Calculations on a freestanding sheet of rhombohedral BiSbTe3 in No. 160 (N = 3 layers) with PBE+D3(BJ) yield an average nearest-neighbor distance ⟨dNN⟩ of 3.058 angstrom, a thickness t measured between outermost atomic centres of 27.65 angstrom and an average interlayer spacing of 10.10 angstrom.